Relaxed structures from a DFT study of these cases:
- Au on Si's site with added H near the interface of Si4O5N2 on Si(001)
- Au on Si's site near the interface of Si4O5N2 on Si(001)

They can include metastable forms and reference structures, such as a clean host or a free molecule. Learned potentials proposed many of the starting structures, and made any amorphous part.

A periodic cell (AuH6N22O54Si153, charge +1), relaxed in r2SCAN:
236
Lattice="11.5491 0 0 0 11.5491 0 -0.5436 -0.5228 28.8671" pbc="T T T"
O 10.903 7.288 0.164
O 0.384 11.349 0.304
O 3.291 11.325 0.325
Si 10.289 11.418 0.493
Si 9.29 3.841 0.566
O 5.141 6.018 0.597
Si 4.933 11.247 0.621
Si 2.187 3.555 0.663
Si 4.562 7.529 0.652
Si 5.185 3.277 0.828
Si 9.457 7.442 0.999
Si 2.259 7.581 1.011
Si 1.833 11.349 1.121
Si 9.543 1.784 1.807
O 5.528 8.064 1.852
Si 5.458 5.229 2.041
Si 1.778 5.523 2.031
Si 9.534 9.576 1.952
Si 5.467 1.449 2.137
Si 1.819 1.823 2.241
Si 9.366 5.513 2.229
Si 5.513 9.659 2.287
Si 1.801 9.416 2.375
Si 7.564 1.711 3.259
Si 11.326 1.852 3.414
Si 7.376 5.598 3.42
Si 11.383 5.554 3.438
Si 7.597 9.646 3.384
Si 3.634 5.556 3.512
Si 11.317 9.451 3.507
Si 3.679 1.717 3.635
Si 3.667 9.562 3.74
Si 7.469 3.637 4.734
Si 7.474 7.607 4.705
Si 7.555 -0.075 4.815
Si 11.329 7.501 4.815
Si 11.333 11.438 4.785
Si 3.672 3.679 4.92
Si 11.339 3.693 4.869
Si 3.676 7.511 4.877
Si 3.614 11.441 5.056
Si 9.377 7.536 6.141
Si 1.711 3.663 6.234
Si 5.62 3.659 6.219
Si 9.37 3.691 6.181
Si 1.709 7.533 6.187
Si 5.617 7.553 6.189
Si 5.632 11.416 6.223
Si 9.443 11.432 6.194
Si 1.637 11.426 6.255
Si 5.616 5.619 7.548
Si 9.357 5.639 7.547
Si 1.68 9.471 7.544
Si 9.398 9.479 7.529
Si 1.696 1.764 7.622
Si 5.599 1.753 7.599
Si 9.418 1.769 7.585
Si 1.693 5.614 7.558
Si 5.585 9.477 7.563
Si 3.656 1.722 8.93
Si 3.649 5.591 8.876
Si 11.299 5.607 8.909
Si 3.619 9.483 8.885
Si 7.49 9.505 8.946
Si 11.322 9.482 8.907
Si 7.499 1.748 8.963
Si 11.335 1.761 8.966
Si 7.475 5.671 8.979
Si 3.656 3.658 10.246
Si 3.567 7.541 10.206
Si 11.25 7.568 10.238
Si -0.195 -0.179 10.335
Si 7.521 3.697 10.254
Si 11.343 3.68 10.291
Si 3.651 11.36 10.322
Si 7.49 -0.159 10.379
Si 7.416 7.634 10.358
Si 1.745 3.608 11.618
Si 5.597 3.725 11.569
Si 9.416 3.653 11.624
Si 1.633 7.474 11.588
Si 1.766 -0.204 11.718
Si 5.529 -0.072 11.745
Si 9.441 -0.139 11.707
Si 9.382 7.621 11.658
Si 5.395 7.664 11.655
Si 5.505 5.681 12.819
Si 1.69 5.526 12.94
Si 9.438 5.62 12.854
Si 5.587 1.888 13.004
Si 1.687 9.355 13.011
Si 1.761 1.733 13.078
Si 9.451 1.782 13.077
Si 9.386 9.52 13.091
Au 3.925 8.432 13.634
Si 5.393 10.266 13.792
Si 7.468 5.826 14.039
Si -0.254 5.41 14.255
Si 3.647 5.594 14.267
Si 7.493 1.775 14.406
Si 3.716 1.881 14.427
Si -0.186 9.399 14.408
Si -0.166 1.688 14.456
Si 7.566 9.75 14.643
Si 7.314 3.919 15.302
Si -0.165 7.343 15.517
Si 4.093 -0.096 15.617
Si 7.503 7.608 15.59
Si -0.073 -0.261 15.814
Si -0.291 3.59 15.844
Si 3.592 3.805 15.783
Si 3.652 7.355 15.874
Si 7.763 0.082 16.136
Si 9.056 3.883 16.763
Si 5.603 4.47 16.83
Si 9.461 7.1 16.777
Si 1.986 -0.022 16.89
H 2.1 1.483 16.884
Si 1.621 6.854 16.934
Si 5.781 6.847 16.954
Si 1.67 4.35 17.071
Si 5.71 0.014 17.344
N 9.289 5.449 17.414
Si 9.794 -0.022 17.491
O 8.306 2.796 17.802
O 1.373 7.838 18.222
O 5.424 10.149 18.192
O 6.042 3.992 18.367
N 9.784 7.654 18.402
O 10.295 1.16 18.527
N 5.687 1.383 18.464
O 2.009 3.685 18.533
O 6.29 7.011 18.504
O 9.528 10.26 18.469
Si 6.918 2.644 18.649
Si 9.721 6.028 18.947
Si 1.911 -0.083 19.304
O 11.156 5.463 19.445
Si 9.422 8.955 19.423
O 3.453 8.673 19.5
Si 4.475 9.944 19.527
N 3.613 -0.1 19.61
Si 1.846 8.368 19.672
Si 4.574 1.327 19.822
N 1.104 1.456 19.882
Si 7.16 7.088 19.888
Si 10.927 1.324 20.031
Si 1.958 3.023 20.02
N 7.832 8.687 20.008
N 1.228 9.986 20.026
O 7.428 2.36 20.146
N 8.501 5.941 20.116
N 3.513 2.529 20.585
O 1.401 7.092 20.664
O 7.579 -0.284 20.803
Si 0.469 5.7 20.812
O 10.418 9.026 20.753
O 5.442 9.699 20.795
O 10.653 -0.008 20.892
O 10.216 2.502 20.898
O 1.336 4.279 20.947
H 6.159 6.862 20.928
Si 7.044 9.758 21.072
Si -0.052 10.194 21.169
Si 7.081 1.201 21.258
N 5.399 1.169 21.373
Si 9.031 5.655 21.727
N 10.77 5.878 22.02
H 2.929 0.523 22.091
Si 3.903 1.617 22.098
O 8.658 4.155 22.198
Si 9.305 2.68 22.259
O 8.057 1.649 22.463
O 8.104 6.7 22.547
O 7.336 9.277 22.602
O 0.588 10.368 22.656
Si 7.237 7.821 23.318
O 5.648 7.439 23.362
O 10.221 2.473 23.563
O 3.956 2.057 23.665
Si 10.968 6.165 23.717
H 1.209 4.675 23.767
O 10.809 7.749 24.07
Si 1.025 10.889 24.16
H 7.072 4.375 24.335
N 0.863 5.457 24.309
O 3.231 8.093 24.334
O 2.53 -0.066 24.372
O 9.643 5.539 24.442
O 0.063 0.552 24.609
Si 4.711 7.514 24.684
Si 3.587 1.043 24.93
Si 10.505 1.673 24.937
N 7.84 7.75 24.919
N 0.883 9.487 25.125
N 7.109 4.95 25.165
Si 8.385 6.084 25.313
Si 10.909 8.759 25.345
O 4.922 0.277 25.43
O 4.602 6.026 25.363
O 9.792 9.919 25.428
Si 2.2 8.501 25.541
O 9.217 0.929 25.581
N 5.381 8.617 25.824
O 11.019 2.78 25.984
Si 1.345 5.548 25.967
Si 7.063 8.834 26.035
N 7.274 10.557 26.024
O 3.026 1.948 26.147
Si 5.73 5.143 26.162
O 1.806 7.077 26.211
Si 8.903 11.026 26.232
O 2.472 4.469 26.399
Si 5.936 -0.079 26.663
O 10.879 7.916 26.721
O 2.96 9.375 26.657
N 5.091 3.672 26.797
N 8.868 6.153 26.939
Si 3.397 3.288 27.02
N 0.001 5.255 27.013
Si 4.455 9.098 27.174
O 6.494 1.299 27.315
Si -0.4 3.616 27.353
O 6.287 6.034 27.413
Si 10.455 6.512 27.425
O 7.457 8.381 27.553
O 9.226 11.029 27.826
Si 6.072 2.754 27.931
Si 7.621 6.792 27.941
N 5.097 10.537 27.886
O 0.708 2.83 28.217
O 4.375 7.887 28.227
O 9.874 3.592 28.314
O 7.416 3.458 28.49
H 1.193 7.301 28.525
N 3.179 2.988 28.738

A periodic cell (AuH6N22O54Si153, charge -1), relaxed in r2SCAN:
236
Lattice="11.5491 0 0 0 11.5491 0 -0.5436 -0.5228 28.8671" pbc="T T T"
O 10.905 7.304 0.164
O 3.285 11.344 0.313
O 0.379 11.37 0.297
Si 10.284 11.435 0.493
Si 2.187 3.567 0.65
Si 9.291 3.854 0.574
O 5.121 6.037 0.59
Si 4.551 7.551 0.65
Si 4.928 11.262 0.616
Si 5.19 3.292 0.831
Si 9.458 7.462 1.002
Si 2.249 7.611 1.012
Si 1.829 11.371 1.118
Si 9.537 1.804 1.814
O 5.524 8.088 1.842
Si 5.445 5.253 2.037
Si 1.767 5.543 2.014
Si 9.527 9.599 1.956
Si 5.46 1.466 2.139
Si 1.812 1.846 2.235
Si 9.353 5.534 2.229
Si 5.503 9.681 2.287
Si 1.792 9.445 2.38
Si 7.553 1.746 3.268
Si 11.324 1.884 3.418
Si 7.358 5.634 3.412
Si 11.375 5.582 3.431
Si 7.586 9.68 3.388
Si 3.618 5.581 3.504
Si 11.308 9.483 3.516
Si 3.668 1.746 3.635
Si 3.658 9.591 3.744
Si 7.449 3.683 4.734
Si 7.457 7.638 4.704
Si 11.324 -0.073 4.793
Si 7.544 -0.039 4.823
Si 11.316 7.526 4.816
Si 3.654 3.711 4.918
Si 11.332 3.73 4.87
Si 3.659 7.536 4.877
Si 3.602 -0.076 5.058
Si 9.36 7.568 6.139
Si 5.617 -0.089 6.231
Si 9.432 -0.067 6.203
Si 1.701 3.714 6.246
Si 5.596 3.708 6.22
Si 9.354 3.743 6.169
Si 1.694 7.565 6.192
Si 5.599 7.588 6.191
Si 1.627 -0.082 6.264
Si 1.661 9.506 7.545
Si 9.386 9.515 7.514
Si 1.671 1.816 7.625
Si 5.571 1.806 7.602
Si 9.379 1.84 7.58
Si 1.696 5.663 7.589
Si 5.595 5.66 7.562
Si 9.359 5.674 7.555
Si 5.566 9.515 7.561
Si 3.629 1.796 8.936
Si 11.293 1.848 8.95
Si 3.647 5.683 8.933
Si 11.3 5.686 8.934
Si 3.599 9.535 8.886
Si 7.481 9.526 8.925
Si 11.297 9.528 8.901
Si 7.463 1.788 8.976
Si 7.469 5.671 8.971
Si 3.589 -0.124 10.297
Si 11.272 -0.096 10.274
Si 3.644 3.726 10.274
Si 7.477 3.72 10.302
Si 11.334 3.757 10.307
Si 3.596 7.645 10.283
Si 7.442 7.628 10.306
Si 11.319 7.641 10.285
Si 7.418 -0.14 10.362
Si 1.644 -0.076 11.629
Si 9.404 3.67 11.64
Si 9.388 7.625 11.621
Si 5.452 -0.189 11.74
Si 9.375 -0.138 11.682
Si 5.553 3.727 11.656
Si 1.737 3.765 11.655
Si 1.682 7.693 11.684
Si 5.498 7.737 11.671
Si 9.451 5.643 12.862
Si 5.507 5.751 12.871
Si 1.702 1.83 13.027
Si 5.537 1.777 13.021
Si 1.746 5.712 12.986
Si 9.429 1.767 13.069
Si 9.295 9.498 13.058
Si 1.686 9.645 13.067
Si 5.33 9.528 13.288
Si 7.49 5.788 14.074
Si -0.226 5.487 14.26
Si 3.693 5.879 14.348
Si 11.254 9.463 14.329
Si 7.463 1.724 14.383
Si 3.633 1.978 14.383
Si -0.18 1.72 14.455
Si 7.406 9.606 14.512
Au 3.355 9.556 14.841
Si 7.329 3.848 15.302
Si -0.103 7.426 15.519
Si 7.521 7.553 15.634
Si 3.601 3.958 15.668
Si -0.146 -0.255 15.791
Si -0.265 3.63 15.827
Si 7.614 -0.044 16.025
Si 3.813 7.552 16.07
Si 3.609 0.717 16.335
Si 9.078 3.866 16.76
Si 5.625 4.413 16.811
Si 9.52 7.1 16.776
Si 1.916 10.761 16.756
Si 1.708 6.872 16.938
Si 1.701 4.388 17.035
Si 5.811 6.746 17.018
Si 5.624 -0.019 17.335
H 3.378 1.82 17.34
Si 9.703 -0.079 17.438
N 9.308 5.439 17.406
O 8.338 2.803 17.84
O 5.396 10.071 18.142
O 1.333 7.737 18.289
O 6.006 3.881 18.358
N 9.817 7.618 18.427
O 9.511 10.207 18.448
O 10.2 1.095 18.5
O 2.019 3.686 18.498
N 5.812 1.259 18.552
O 6.323 6.91 18.572
Si 6.949 2.593 18.672
Si 9.738 5.992 18.944
Si 1.901 -0.216 19.188
Si 9.435 8.921 19.425
O 11.158 5.401 19.46
O 3.459 8.592 19.522
Si 4.469 9.874 19.487
N 3.605 -0.167 19.561
N 1.099 1.38 19.736
Si 1.851 8.287 19.706
Si 4.589 1.247 19.803
Si 1.959 2.949 19.94
Si 7.193 7.041 19.922
Si 10.921 1.267 19.954
N 7.849 8.647 20.018
N 8.533 5.901 20.137
N 1.25 9.905 20.072
O 7.437 2.374 20.198
N 3.505 2.455 20.544
O 1.429 7.005 20.714
O 7.585 -0.314 20.812
Si 0.49 5.618 20.811
O 10.41 9.004 20.776
O 5.449 9.665 20.76
O 10.679 -0.042 20.862
O 10.236 2.443 20.865
O 1.334 4.179 20.926
H 6.216 6.834 20.991
Si 7.045 9.727 21.052
Si -0.041 10.161 21.17
Si 7.077 1.172 21.259
N 5.391 1.115 21.385
Si 9.06 5.603 21.734
N 10.796 5.821 22.036
H 2.911 0.479 22.082
Si 3.885 1.576 22.064
Si 9.326 2.619 22.225
O 8.692 4.104 22.212
O 8.073 1.599 22.467
O 8.139 6.645 22.582
O 7.327 9.237 22.59
O 0.558 10.374 22.679
Si 7.251 7.784 23.305
O 5.66 7.398 23.369
O 10.254 2.416 23.531
O 3.929 2.041 23.635
Si 10.984 6.141 23.718
H 1.282 4.713 23.759
O 10.814 7.729 24.065
Si 1.027 10.881 24.169
H 7.09 4.363 24.345
N 0.882 5.451 24.325
O 3.237 8.074 24.335
O 2.537 -0.087 24.382
O 9.673 5.519 24.475
O 0.088 0.543 24.672
Si 4.721 7.5 24.684
Si 3.589 1.04 24.911
Si 10.51 1.663 24.932
N 7.848 7.739 24.915
N 0.888 9.47 25.125
N 7.122 4.942 25.172
Si 8.4 6.076 25.316
Si 10.913 8.744 25.334
O 4.932 0.286 25.417
O 4.609 6.017 25.375
O 9.796 9.908 25.426
Si 2.208 8.492 25.541
O 9.216 0.918 25.569
N 5.387 8.615 25.814
O 10.982 2.794 25.978
Si 1.357 5.547 25.979
Si 7.069 8.829 26.021
N 7.277 10.553 26.015
O 3.036 1.95 26.133
Si 5.742 5.137 26.168
O 1.823 7.074 26.229
Si 8.907 11.019 26.225
O 2.484 4.468 26.404
O 2.97 9.38 26.644
Si 5.94 -0.078 26.653
O 10.884 7.909 26.714
N 5.102 3.666 26.795
N 8.873 6.151 26.946
Si 3.407 3.283 27.017
N 0.009 5.257 27.019
Si 4.463 9.102 27.166
O 6.498 1.296 27.313
Si -0.4 3.617 27.351
O 6.295 6.031 27.418
Si 10.459 6.512 27.429
O 7.46 8.383 27.541
O 9.224 11.032 27.821
Si 6.08 2.752 27.934
Si 7.627 6.797 27.944
N 5.098 10.544 27.877
O 0.724 2.826 28.189
O 4.378 7.891 28.215
O 9.895 3.605 28.339
O 7.434 3.456 28.468
H 1.187 7.342 28.526
N 3.186 2.989 28.731

A periodic cell (AuH6N22O54Si153, charge -3), relaxed in r2SCAN:
236
Lattice="11.5491 0 0 0 11.5491 0 -0.5436 -0.5228 28.8671" pbc="T T T"
O 10.91 7.294 0.151
O 0.401 11.341 0.268
O 3.299 11.308 0.295
Si 10.306 11.415 0.496
Si 9.298 3.836 0.562
O 5.141 6.023 0.574
Si 4.566 7.534 0.639
Si 4.941 11.25 0.622
Si 2.197 3.56 0.653
Si 5.197 3.284 0.827
Si 9.469 7.449 1.005
Si 2.271 7.588 1.012
Si 1.845 11.345 1.105
Si 9.559 1.782 1.799
O 5.566 8.078 1.801
Si 5.471 5.24 2.029
Si 1.79 5.524 2.014
Si 9.553 9.581 1.96
Si 5.479 1.451 2.122
Si 1.837 1.819 2.216
Si 9.377 5.511 2.217
Si 5.538 9.662 2.279
Si 1.816 9.425 2.375
Si 7.577 1.715 3.248
Si 11.356 1.847 3.396
Si 7.385 5.607 3.403
Si 11.402 5.558 3.418
Si 7.615 9.648 3.388
Si 3.648 5.556 3.498
Si 11.339 9.453 3.516
Si 3.692 1.719 3.623
Si 3.691 9.561 3.732
Si 7.483 3.646 4.715
Si 7.497 7.605 4.706
Si 7.581 -0.066 4.816
Si 11.38 3.697 4.839
Si 11.351 7.494 4.816
Si 11.362 11.446 4.786
Si 3.694 3.682 4.909
Si 3.694 7.508 4.874
Si 3.641 11.443 5.049
Si 9.41 3.697 6.12
Si 9.404 7.528 6.141
Si 9.472 -0.105 6.196
Si 1.74 3.681 6.232
Si 5.64 3.671 6.211
Si 1.732 7.531 6.191
Si 5.637 7.552 6.188
Si 5.656 11.424 6.225
Si 1.668 11.431 6.258
Si 9.453 1.817 7.543
Si 9.415 5.601 7.51
Si 1.708 9.47 7.543
Si 9.437 9.477 7.515
Si 1.721 1.784 7.615
Si 5.624 1.77 7.596
Si 1.74 5.622 7.58
Si 5.644 5.62 7.555
Si 5.611 9.478 7.558
Si 3.676 1.751 8.931
Si 7.549 1.777 8.931
Si 11.347 1.787 8.945
Si 3.693 5.638 8.927
Si 7.545 5.622 8.934
Si 11.335 5.613 8.908
Si 3.647 9.493 8.887
Si 7.535 9.488 8.918
Si 11.349 9.478 8.908
Si 3.656 -0.166 10.299
Si -0.177 -0.147 10.296
Si 7.531 -0.136 10.301
Si -0.172 3.692 10.303
Si 3.68 3.68 10.275
Si 7.51 3.69 10.286
Si 3.656 7.592 10.277
Si 7.52 7.562 10.272
Si 11.354 7.556 10.254
Si 5.594 -0.149 11.64
Si 9.433 3.642 11.624
Si 1.706 7.561 11.635
Si 9.451 7.607 11.627
Si 5.594 7.704 11.62
Si 1.739 -0.209 11.682
Si 9.456 -0.175 11.675
Si 1.77 3.649 11.665
Si 5.587 3.715 11.659
Si 9.463 5.615 12.853
Si 5.5 5.74 12.878
Si 9.444 1.741 13.048
Si 5.544 1.761 13.018
Si 1.761 5.6 12.976
Si 1.847 9.427 13.042
Si 1.764 1.721 13.07
Si 9.448 9.486 13.101
Si 5.577 9.578 13.088
Si 7.494 5.779 14.062
Si -0.221 5.433 14.254
Si -0.114 9.396 14.338
Si -0.184 1.68 14.438
Si 7.476 1.719 14.37
Si 3.669 5.739 14.384
Si 3.682 1.812 14.487
Au 3.704 9.46 14.543
Si 7.526 9.63 14.469
Si 7.316 3.845 15.294
Si -0.112 7.362 15.529
Si 7.476 7.567 15.601
Si 3.59 3.823 15.733
Si -0.146 -0.282 15.799
Si 3.781 -0.091 15.828
Si -0.272 3.588 15.83
Si 3.683 7.536 15.944
Si 7.607 -0.023 16.042
Si 9.063 3.854 16.747
Si 9.468 7.093 16.74
Si 5.605 4.436 16.801
Si 1.786 0.224 17.003
Si 1.689 6.837 16.953
Si 5.712 6.786 16.959
H 1.604 1.713 17.075
Si 1.679 4.365 17.069
Si 5.56 0.003 17.309
Si 9.691 -0.046 17.439
N 9.285 5.431 17.403
O 8.316 2.784 17.831
O 5.385 10.153 18.25
O 1.325 7.802 18.268
O 6.035 3.964 18.368
N 9.758 7.64 18.403
O 10.251 1.108 18.525
N 5.684 1.351 18.501
O 6.282 6.947 18.519
O 9.468 10.251 18.471
Si 6.906 2.622 18.64
O 1.979 3.703 18.569
Si 9.701 6.015 18.924
Si 1.846 -0.045 19.332
Si 9.381 8.942 19.403
O 11.126 5.452 19.468
O 3.407 8.678 19.57
Si 4.426 9.952 19.553
N 3.555 -0.095 19.66
Si 1.799 8.374 19.683
Si 4.547 1.322 19.814
Si 7.138 7.06 19.873
Si 10.869 1.319 20.019
N 1.043 1.49 19.977
Si 1.919 3.037 20.037
N 7.797 8.667 20.016
N 8.493 5.928 20.123
N 1.182 9.995 20.051
O 7.403 2.359 20.163
N 3.481 2.533 20.599
O 1.359 7.11 20.717
O 7.547 -0.296 20.827
Si 0.45 5.709 20.812
O 10.362 9.028 20.761
O 5.4 9.696 20.834
O 10.598 0.002 20.92
O 10.143 2.499 20.887
O 1.324 4.302 20.992
H 6.172 6.837 20.953
Si 7.006 9.745 21.06
Si -0.108 10.197 21.16
Si 7.04 1.194 21.251
N 5.363 1.162 21.39
Si 9.017 5.641 21.715
N 10.748 5.866 22.032
H 2.885 0.534 22.118
Si 3.867 1.62 22.084
Si 9.253 2.667 22.249
O 8.631 4.156 22.236
O 8.003 1.645 22.479
O 8.109 6.674 22.581
O 7.316 9.265 22.603
O 0.527 10.37 22.668
Si 7.233 7.811 23.305
O 5.644 7.418 23.366
O 10.184 2.447 23.551
O 3.927 2.064 23.664
H 1.316 4.804 23.695
Si 10.955 6.159 23.71
O 10.787 7.747 24.062
Si 1.003 10.888 24.148
H 7.076 4.39 24.324
N 0.859 5.467 24.307
O 3.226 8.083 24.329
O 2.51 -0.072 24.381
O 9.659 5.532 24.481
O 0.056 0.552 24.633
Si 4.709 7.511 24.681
Si 3.574 1.044 24.917
Si 10.488 1.673 24.928
N 7.832 7.751 24.916
N 0.875 9.48 25.116
N 7.111 4.953 25.163
Si 8.384 6.091 25.313
Si 10.901 8.755 25.33
O 4.911 0.274 25.416
O 4.601 6.026 25.369
O 9.787 9.919 25.422
Si 2.194 8.501 25.534
O 9.207 0.926 25.59
N 5.374 8.623 25.811
O 11.001 2.787 25.97
Si 1.348 5.55 25.959
Si 7.055 8.834 26.026
N 7.27 10.557 26.014
O 3.026 1.946 26.145
Si 5.735 5.143 26.163
O 1.817 7.077 26.216
Si 8.899 11.021 26.235
O 2.479 4.471 26.384
Si 5.928 -0.08 26.649
O 2.958 9.389 26.635
O 10.88 7.914 26.708
N 5.096 3.672 26.785
N 8.864 6.162 26.939
Si 3.402 3.288 27.016
N 0.001 5.258 26.997
Si 4.449 9.104 27.164
O 6.487 1.3 27.291
Si -0.394 3.617 27.342
O 6.294 6.037 27.409
Si 10.455 6.513 27.418
O 7.446 8.385 27.545
O 9.226 11.011 27.824
Si 6.077 2.753 27.928
Si 7.625 6.8 27.95
N 5.098 10.537 27.871
O 0.734 2.84 28.184
O 4.359 7.877 28.192
O 9.889 3.594 28.309
O 7.439 3.447 28.45
H 1.21 7.314 28.523
N 3.192 2.991 28.724

A periodic cell (AuH6N22O54Si153, charge -2, net moment 1 μB), relaxed in r2SCAN:
236
Lattice="11.5491 0 0 0 11.5491 0 -0.5436 -0.5228 28.8671" pbc="T T T"
O 10.91 7.295 0.154
O 3.297 11.319 0.306
O 0.392 11.35 0.284
Si 10.297 11.419 0.493
Si 9.297 3.842 0.562
O 5.137 6.026 0.578
Si 4.564 7.538 0.641
Si 4.939 11.251 0.619
Si 2.193 3.561 0.651
Si 5.193 3.284 0.825
Si 9.467 7.451 1
Si 2.267 7.594 1.008
Si 1.841 11.352 1.11
Si 9.556 1.788 1.803
O 5.555 8.076 1.817
Si 5.465 5.242 2.028
Si 1.788 5.53 2.012
Si 9.546 9.583 1.957
Si 5.476 1.454 2.125
Si 1.832 1.826 2.222
Si 9.372 5.517 2.218
Si 5.528 9.664 2.281
Si 1.811 9.427 2.374
Si 7.574 1.717 3.252
Si 11.349 1.858 3.404
Si 7.381 5.607 3.404
Si 11.399 5.563 3.417
Si 7.608 9.653 3.387
Si 3.643 5.56 3.498
Si 11.332 9.459 3.511
Si 3.689 1.722 3.626
Si 3.683 9.565 3.735
Si 7.479 3.648 4.714
Si 7.489 7.608 4.701
Si 7.573 -0.064 4.816
Si 11.373 3.707 4.844
Si 11.347 7.499 4.808
Si 11.354 11.451 4.784
Si 3.69 3.686 4.908
Si 3.69 7.511 4.872
Si 3.633 11.446 5.05
Si 9.4 3.704 6.127
Si 9.398 7.531 6.132
Si 9.465 -0.1 6.193
Si 1.736 3.685 6.23
Si 5.635 3.673 6.209
Si 1.726 7.534 6.186
Si 5.632 7.554 6.184
Si 5.649 11.428 6.224
Si 1.659 -0.112 6.257
Si 9.447 1.819 7.548
Si 9.399 5.614 7.518
Si 1.699 9.474 7.539
Si 9.432 9.479 7.507
Si 1.713 1.789 7.613
Si 5.617 1.773 7.594
Si 1.734 5.626 7.577
Si 5.639 5.623 7.553
Si 5.606 9.481 7.553
Si 3.67 1.759 8.925
Si 7.541 1.785 8.929
Si 11.344 1.788 8.949
Si 3.688 5.638 8.92
Si 7.528 5.637 8.946
Si 11.326 5.611 8.902
Si 3.639 9.497 8.877
Si 7.529 9.492 8.912
Si 11.341 9.48 8.903
Si 11.337 7.554 10.24
Si -0.182 -0.15 10.296
Si 3.65 -0.16 10.286
Si 7.535 -0.133 10.291
Si -0.177 3.695 10.304
Si 3.676 3.684 10.272
Si 7.508 3.697 10.286
Si 3.644 7.596 10.264
Si 7.502 7.583 10.289
Si 5.59 -0.118 11.622
Si 9.43 3.644 11.626
Si 1.69 7.541 11.613
Si 9.443 7.605 11.627
Si 5.561 7.725 11.636
Si 1.741 -0.212 11.675
Si 9.453 -0.171 11.675
Si 1.769 3.646 11.665
Si 5.584 3.731 11.654
Si 9.46 5.615 12.856
Si 5.495 5.751 12.88
Si 5.554 1.781 13.013
Si 1.755 5.595 12.976
Si 1.838 9.403 13.014
Si 1.767 1.715 13.068
Si 9.446 1.744 13.051
Si 9.445 9.485 13.091
Si 5.566 9.632 13.092
Si 7.49 5.786 14.061
Si -0.224 5.426 14.255
Si -0.11 9.387 14.34
Si -0.179 1.675 14.438
Si 7.48 1.726 14.373
Si 3.665 5.737 14.382
Si 3.69 1.81 14.476
Au 3.682 9.446 14.544
Si 7.518 9.637 14.481
Si 7.314 3.853 15.295
Si -0.118 7.355 15.53
Si 7.472 7.568 15.605
Si 3.592 3.818 15.736
Si 3.832 -0.095 15.823
Si -0.273 3.58 15.83
Si -0.131 11.262 15.796
Si 7.629 -0.016 16.047
Si 3.67 7.525 15.968
Si 9.063 3.855 16.747
Si 9.466 7.093 16.747
Si 5.607 4.437 16.808
Si 1.813 0.182 16.995
Si 1.673 6.823 16.961
Si 5.713 6.787 16.971
H 1.679 1.678 17.051
Si 1.678 4.35 17.07
Si 5.593 -0.004 17.327
Si 9.709 -0.052 17.441
N 9.289 5.431 17.403
O 8.318 2.779 17.823
O 5.399 10.143 18.25
O 1.327 7.792 18.271
O 6.04 3.96 18.369
N 9.762 7.638 18.402
O 10.263 1.107 18.517
N 5.691 1.35 18.498
O 6.285 6.949 18.524
O 9.474 10.246 18.466
Si 6.913 2.62 18.642
O 1.984 3.688 18.563
Si 9.707 6.013 18.928
Si 1.858 -0.057 19.334
Si 9.387 8.939 19.406
O 11.134 5.452 19.466
O 3.414 8.671 19.559
Si 4.436 9.943 19.555
N 3.568 -0.102 19.654
Si 1.807 8.365 19.687
Si 4.555 1.317 19.818
Si 7.144 7.059 19.88
Si 10.878 1.314 20.017
N 1.054 1.477 19.965
Si 1.925 3.027 20.036
N 7.803 8.665 20.017
N 8.498 5.925 20.123
N 1.191 9.987 20.051
O 7.413 2.354 20.161
N 3.488 2.526 20.597
O 1.369 7.101 20.718
O 7.552 -0.299 20.823
Si 0.455 5.702 20.815
O 10.371 9.023 20.758
O 5.406 9.69 20.834
O 10.603 -0.006 20.911
O 10.155 2.495 20.883
O 1.326 4.291 20.985
H 6.174 6.836 20.955
Si 7.012 9.742 21.064
Si -0.101 10.193 21.162
Si 7.05 1.191 21.253
N 5.372 1.162 21.39
Si 9.021 5.638 21.718
N 10.753 5.862 22.032
H 2.897 0.529 22.117
Si 3.876 1.618 22.088
Si 9.264 2.664 22.247
O 8.637 4.15 22.229
O 8.017 1.639 22.477
O 8.111 6.673 22.579
O 7.322 9.263 22.605
O 0.533 10.371 22.667
Si 7.235 7.809 23.307
O 5.646 7.418 23.367
O 10.196 2.45 23.549
O 3.932 2.063 23.665
H 1.295 4.774 23.711
Si 10.957 6.158 23.711
O 10.791 7.745 24.066
Si 1.006 10.888 24.15
H 7.073 4.39 24.326
N 0.86 5.463 24.309
O 3.227 8.086 24.331
O 2.513 -0.072 24.381
O 9.658 5.53 24.477
O 0.057 0.552 24.633
Si 4.71 7.512 24.681
Si 3.575 1.043 24.918
Si 10.49 1.673 24.927
N 7.834 7.749 24.918
N 0.876 9.482 25.118
N 7.11 4.952 25.166
Si 8.385 6.088 25.313
Si 10.902 8.755 25.333
O 4.912 0.275 25.419
O 4.6 6.028 25.371
O 9.788 9.919 25.425
Si 2.195 8.502 25.535
O 9.207 0.928 25.585
N 5.376 8.623 25.813
O 11 2.787 25.973
Si 1.348 5.551 25.96
Si 7.058 8.834 26.027
N 7.271 10.558 26.016
O 3.027 1.946 26.147
Si 5.733 5.145 26.163
O 1.813 7.078 26.216
Si 8.899 11.023 26.231
O 2.477 4.471 26.388
Si 5.929 -0.079 26.65
O 2.958 9.385 26.642
O 10.879 7.917 26.712
N 5.095 3.673 26.788
N 8.865 6.16 26.941
Si 3.4 3.288 27.015
N 0.003 5.259 27.002
Si 4.451 9.105 27.164
O 6.488 1.3 27.298
Si -0.396 3.618 27.342
O 6.292 6.036 27.412
Si 10.455 6.514 27.419
O 7.448 8.386 27.546
O 9.225 11.021 27.823
Si 6.075 2.754 27.927
Si 7.623 6.8 27.946
N 5.097 10.539 27.874
O 0.725 2.835 28.189
O 4.366 7.884 28.202
O 9.888 3.598 28.314
O 7.433 3.449 28.462
H 1.206 7.316 28.519
N 3.188 2.992 28.727
